amorphous InGaZnO4 of low density (4.75 g/cm³), Zn atom (bonded to 4 O; to 3 O without the defect; 3.01 Å from the defect) at interstitial H (charge +1; as a hydroxyl; nearest metals In at 2.6 Å, In at 2.7 Å, Zn at 3.0 Å, Zn at 3.6 Å and Zn at 3.8 Å) by LAK on r2SCAN geometries (remark: such values missed their lab check; a learned potential made the glass) → ⁶⁷Zn quadrupole coupling constant (C_Q) -44.7 MHz
Ga-Zn-O in the amorphous phase (Ga:Zn at. ratio 1:2), Zn atom (bonded to 5 O at 2.00 to 2.17 Å), sample 2, generated by quenching, no defect introduced by LAK on r2SCAN geometries (remark: such values missed their lab check; a learned potential made the glass) → ⁶⁷Zn quadrupole coupling constant (C_Q) 27.0 MHz
amorphous In-Ga-Zn oxide (In:Ga:Zn = 1:2:1), Zn atom (bonded to 4 O; to 5 O without the defect; 3.05 Å from the defect) at interstitial H (charge -1; as a hydroxyl; nearest metals Ga at 2.4 Å, In at 2.5 Å, Ga at 2.8 Å, Ga at 2.9 Å and In at 3.0 Å) by LAK on r2SCAN geometries (remark: such values missed their lab check; a learned potential made the glass; it may ionize in a larger cell; metals trap two of the electrons, and in HSE06 such forms are almost never as stable as charge +1; includes a lasting rearrangement of the glass) → ⁶⁷Zn quadrupole coupling constant (C_Q) 30.3 MHz
amorphous multicomponent oxide with In, Ga and Zn cations in a mole ratio of 1:3:2, Zn atom (bonded to 4 O at 1.92 to 2.02 Å), sample 1, generated by quenching, no defect introduced by r2SCAN with semicore states (remark: such values missed their lab check; a learned potential made the glass) → ⁶⁷Zn quadrupole coupling constant (C_Q) 15.1 MHz
amorphous In-Ga-Zn oxide (In:Ga:Zn = 1:1:4), Zn atom (bonded to 5 O; 3.52 Å from the defect) at an O vacancy holding one H (charge -1; as H on metal; the missing O was bonded to 4 Zn; nearest metals Zn at 1.5 Å, Zn at 1.7 Å, In at 2.1 Å, Zn at 2.7 Å and Zn at 3.3 Å) by LAK on r2SCAN geometries (remark: such values missed their lab check; a learned potential made the glass; it may ionize in a larger cell; metals trap two of the electrons, and in HSE06 such forms are almost never as stable as charge +1) → ⁶⁷Zn quadrupole coupling constant (C_Q) -9.1 MHz
amorphous Ga-Zn oxide (Ga:Zn = 5:1), Zn atom (bonded to 4 O; 3.66 Å from the defect) at an O vacancy holding two H (charge 0; as two H on metals; the missing O was bonded to 3 Ga; nearest metals Ga at 1.6 Å, Ga at 2.0 Å, Ga at 2.1 Å, Ga at 3.5 Å and Ga at 3.5 Å) by DFT-r2SCAN (remark: such values missed their lab check; a learned potential made the glass) → ⁶⁷Zn quadrupole coupling constant (C_Q) -28.3 MHz, asymmetry parameter of the nuclear quadrupole interaction 0.86
amorphous Ga-Zn oxide (Ga:Zn = 1:1), Zn atom (neighbours O at 1.98, 2.04 and 2.09 Å; H at 1.68 Å; nearest metal Zn at 2.98 Å; 1.6 Å from the defect) at an O vacancy holding one H (charge +1; as H on metal; the missing O was bonded to 2 Ga and 2 Zn; nearest metals Zn at 1.6 Å, Zn at 1.9 Å, Ga at 3.1 Å, Zn at 3.1 Å and Ga at 3.2 Å) by LAK on r2SCAN geometries (remark: such values missed their lab check; a learned potential made the glass; includes a lasting rearrangement of the glass) → ⁶⁷Zn quadrupole coupling constant (C_Q) 8.2 MHz, asymmetry parameter of the nuclear quadrupole interaction 0.24
amorphous In-Ga-Zn oxide (In:Ga:Zn = 2:1:2), Zn atom (bonded to 5 O; 3.81 Å from the defect) at an O vacancy (charge +2; the missing O was bonded to 2 In and 2 Zn; nearest metals In at 2.4 Å, Zn at 2.7 Å, In at 2.8 Å, Zn at 3.2 Å and In at 3.6 Å) by DFT-r2SCAN (remark: such values missed their lab check; a learned potential made the glass; includes a lasting rearrangement of the glass) → ⁶⁷Zn quadrupole coupling constant (C_Q) -17.7 MHz, asymmetry parameter of the nuclear quadrupole interaction 0.44
amorphous multicomponent oxide with In, Ga and Zn cations in a mole ratio of 5:1:6, Zn atom (bonded to 3 O; 3.23 Å from the defect) at an O vacancy (charge 0; the missing O was bonded to 1 In, 1 Ga and 1 Zn; nearest metals Ga at 1.5 Å, Zn at 1.7 Å, In at 2.4 Å, Zn at 3.2 Å and In at 3.7 Å) by DFT-r2SCAN (remark: such values missed their lab check; a learned potential made the glass) → ⁶⁷Zn quadrupole coupling constant (C_Q) 51.3 MHz, asymmetry parameter of the nuclear quadrupole interaction 0.31
amorphous multicomponent oxide with In, Ga and Zn cations in a mole ratio of 2:3:1, Zn atom (bonded to 4 O; 3.48 Å from the defect) at an O vacancy (charge +2; the missing O was bonded to 1 In, 1 Ga and 1 Zn; nearest metals In at 2.8 Å, Zn at 2.9 Å, Ga at 3.1 Å, In at 3.3 Å and Ga at 3.5 Å) by LAK on r2SCAN geometries (remark: such values missed their lab check; a learned potential made the glass; includes a lasting rearrangement of the glass) → ⁶⁷Zn quadrupole coupling constant (C_Q) 21.1 MHz
amorphous In-Ga-Zn oxide (In:Ga:Zn = 1:1:2), Zn atom (bonded to 4 O at 1.92 to 2.03 Å), defect-free, quenched sample 4 by LAK on r2SCAN geometries (remark: such values missed their lab check; a learned potential made the glass) → ⁶⁷Zn quadrupole coupling constant (C_Q) 18.0 MHz
amorphous multicomponent oxide with In, Ga and Zn cations in a mole ratio of 1:3:6, Zn atom (bonded to 4 O at 1.97 to 2.17 Å), sample 2, generated by quenching, no defect introduced by LAK on r2SCAN geometries (remark: such values missed their lab check; a learned potential made the glass) → ⁶⁷Zn quadrupole coupling constant (C_Q) -25.4 MHz
amorphous multicomponent oxide with In, Ga and Zn cations in a mole ratio of 2:1:1, Zn atom (bonded to 4 O; 3.15 Å from the defect) at an O vacancy holding two H (charge 0; as two H on metals; the missing O was bonded to 4 In; nearest metals In at 1.9 Å, In at 2.4 Å, In at 2.6 Å, In at 3.5 Å and In at 3.6 Å) by HSE06 on r2SCAN geometries (remark: such values missed their lab check; a learned potential made the glass; includes a lasting rearrangement of the glass) → ⁶⁷Zn quadrupole coupling constant (C_Q) 23.4 MHz
amorphous multicomponent oxide with In, Ga and Zn cations in a mole ratio of 3:1:1, Zn atom (bonded to 4 O at 1.95 to 2.13 Å), sample 1, generated by quenching, no defect introduced by LAK on r2SCAN geometries (remark: such values missed their lab check; a learned potential made the glass) → ⁶⁷Zn quadrupole coupling constant (C_Q) 25.6 MHz
amorphous Ga-Zn oxide (Ga:Zn = 1:5), Zn atom (bonded to 4 O; 3.44 Å from the defect) at interstitial H (charge -1; as H on metal; nearest metals Zn at 1.6 Å, Zn at 1.7 Å, Zn at 3.2 Å, Zn at 3.2 Å and Zn at 3.2 Å) by DFT-r2SCAN (remark: such values missed their lab check; a learned potential made the glass; usually not the lowest form at this charge) → ⁶⁷Zn quadrupole coupling constant (C_Q) -14.5 MHz, asymmetry parameter of the nuclear quadrupole interaction 0.32
In-Zn-O in the amorphous phase (In:Zn at. ratio 1:5), Zn atom (bonded to 3 O and 1 H; to 3 O without the defect; 1.70 Å from the defect) at interstitial H (charge -1; as H on metal; nearest metals Zn at 1.6 Å, Zn at 1.7 Å, Zn at 2.7 Å, Zn at 2.8 Å and In at 2.8 Å) by DFT-r2SCAN (remark: such values missed their lab check; a learned potential made the glass; usually not the lowest form at this charge; the sign means little, as η is near 1) → ⁶⁷Zn quadrupole coupling constant (C_Q) -17.7 MHz, asymmetry parameter of the nuclear quadrupole interaction 0.94